DFT results

Mo2STe7V2 (P3m1, no. 156), +0.5% uniaxial strain parallel to [0001]
functional: TASK
net spin moment: 0.18 Bohr magnetons per atom

Ga6PtSr (P4/mmm, no. 123)
functional: OFR2
mean density of states in a window of roughly ±0.2 eV centred on EF: 0.288 states/eV per atom

Br3CF3Ge (C2/m, no. 12), under 4 GPa pressure
functional: optB88-vdW
computed band gap: 3.13 eV

CuScSeTe (R3m, no. 160)
functional: PET-OMat-S (machine-learned potential)
Voigt–Reuss–Hill shear modulus: 8.47 GPa
modulus of elasticity (Hill average): 24.05 GPa
elastic tensor component C11: 78.39 GPa
elastic tensor component C12: 52.50 GPa
elastic tensor component C13: 34.61 GPa
elastic tensor component C33: 59.12 GPa

Al7P4Sb3 (R3, no. 146)
functional: PET-OMat-S (machine-learned potential)
bulk modulus B: 65 GPa

C3Pb5Si4 (Pm, no. 6), under 2 GPa pressure
functional: r²SCAN
mean density of states in a window of roughly ±0.4 eV centred on EF: 0.232 states/eV per atom

Ge4IrPt3 (C2/m, no. 12)
functional: r²SCAN
mass per unit volume: 13.34 g/cc
average distance from each atom to its closest neighbor: 2.496 Å
lattice parameter a: 13.30 Å
lattice parameter b: 3.712 Å
c-axis lattice parameter: 5.676 Å
∠(a, c) of the conventional cell: 108.4 deg

InTlF6 (R-3), on the lattice of BiTlF6
functional: r²SCAN
bulk modulus B: 10 GPa

C10H8N2 (P21/c)
functional: HSE06+D3(BJ)
electron effective mass: 4.04 m_0

VWMoPd (P4mm), P4mm order with 29% unlike pairs
functional: HISS
mean density of states in a window of roughly ±0.4 eV centred on EF: 0.459 states/eV per atom

Au2GaInSe2Te2 (C2, no. 5)
functional: SevenNet-l3i5 (machine-learned potential)
volume: 30.3 A^3/atom

AuInOSe (P4mm, no. 99)
functional: GGA-PBEsol
volume: 18.0 A^3/atom

AsPd2Te3 (P-3m1, no. 164)
functional: r²SCAN
volume: 23.5 A^3/atom

CaGe2IrMn (I-4m2, no. 119)
functional: SevenNet-l3i5 (machine-learned potential)
elastic tensor component C44: 34.04 GPa
νH: 0.328
vL (polycrystal): 3.943 km/s
speed of sound (shear waves, polycrystal): 1.996 km/s
Debye temperature from elastic constants: 253.5 K

SSe3Zn4 (Pm, no. 6)
functional: GGA-PBEsol
volume: 21.6 A^3/atom

CFe2NiZn (P4/mmm, no. 123), at the lattice parameters of Fe2NiZnN
functional: GGA-PBEsol
bulk modulus B: 214 GPa

Cu2HgS4Ti (I-42m, no. 121), +2.25% uniaxial strain parallel to [100]
functional: GGA-PBEsol
remark: doubtful: the gap is so narrow that the bands may be inverted
electron effective mass: 0.65 m_0

S (sulfur) (P3221, no. 154)
functional: r2SCAN+D3(BJ)
computed lowest direct bandgap: 2.406 eV

AgAlInLiS4 (I-4, no. 82)
functional: HSE
lattice parameter a: 5.731 Å
c-axis lattice parameter: 10.77 Å
mass per unit volume: 3.614 g/cc
average distance from each atom to its closest neighbor: 2.349 Å
shortest Li–neighbor distance in the first coordination shell: 2.440 Å
longest Li–neighbour distance in the first coordination sphere: 2.440 Å

Ba2CoO6Os (P4/mmm, no. 123), P4/mmm ordered phase, 67% dissimilar pairs
functional: LDA
computed band gap: 0.00 eV

In2KO2Tl (Cm, no. 8)
functional: r²SCAN
volume: 22.6 A^3/atom

Hg3ZnS4 (Amm2)
functional: HSE
volume: 24.4 A^3/atom

ZrHfN2 (P3m1)
functional: r²SCAN
computed band gap: 0.00 eV

AsGa3Te3 (R3m, no. 160), under 6 GPa pressure
functional: GGA-PBEsol
mean density of states in a window of roughly ±0.2 eV centred on EF: 0.442 states/eV per atom